Computed values

| Compound | Space group | Theory | Spectral width of the indefinite-permittivity range [eV] | Mean imaginary part of the interband dielectric function from 800 to 2500 nm |
|---|---|---|---|---|
| intermetallic Sc₄Ru₂PtIn | R3̄m, rhombohedral | DFT-r2SCAN | 0.00 | 51 |
| intermetallic SrAgAl₃ | I4mm, tetragonal | DFT-r2SCAN | 0.00 | 21 |
| intermetallic YSnBi₂ | P4/mmm, tetragonal | r2SCAN+rVV10 | 0.00 | 36 |
| CaAg3Au | I4mm | DFT-r2SCAN | 0.00 | 26 |
| Y2Rh5InAl2 | P4/mbm | DFT-r2SCAN | 0.00 | 30 |
| Mg4PtCu2 | R-3m | DFT-r2SCAN | 0.00 | 33 |
| Ge1 Ni4 P3 Sr2 | P4̄m2, tetragonal | DFT-r2SCAN | 0.00 | 26 |
| intermetallic Mg₂Rh | I4/mmm, tetragonal | DFT-r2SCAN | 0.00 | 17 |
| intermetallic HfVFe | Imma, orthorhombic | DFT-r2SCAN | 0.00 | 35 |
| intermetallic SrAu₂Al | Pnma, orthorhombic | DFT-r2SCAN | 0.00 | 40 |
| intermetallic Ta₆RuRh | I4/mmm, tetragonal | DFT-r2SCAN | 0.00 | 57 |
| ZnIn6Sb2 | P-62m | r2SCAN+rVV10 | 0.00 | 78 |
| Y2Pd2Cu15 | R-3m | DFT-r2SCAN | 0.00 | 46 |
| intermetallic Pd₇In₅ | C2/m, monoclinic | DFT-r2SCAN | 0.00 | 25 |
| Ba2Zn5Si | Cmcm | DFT-r2SCAN | 0.00 | 38 |
| C1 N1 Se2 Y4 | P2/m, monoclinic | DFT-r2SCAN | 0.25 | 0.23 |
| intermetallic Cu₃Sn | Cmcm, orthorhombic | DFT-r2SCAN | 0.00 | 21 |
| Ta4W3Pt | Pmmm | DFT-r2SCAN | 0.00 | 51 |
| intermetallic La₅Pt₄AuAl₁₅ | I4mm, tetragonal | DFT-r2SCAN | 0.00 | 36 |
| As3 La8 S1 Te4 | R3̄m, rhombohedral | r2SCAN+rVV10 | 0.00 | 9.5 |
| intermetallic Mg₆AgZn₅ | Cmmm, orthorhombic | DFT-r2SCAN | 0.00 | 57 |
| barium palladium germanide (BaPd₂Ge) | R3̄m, rhombohedral | DFT-r2SCAN | 0.93 | 6.0 |
| intermetallic Ca₂Pt₅Cu₂In | P4/mbm, tetragonal | DFT-r2SCAN | 0.00 | 42 |
| LuNi2B2 | C2/c | DFT-r2SCAN | 0.00 | 33 |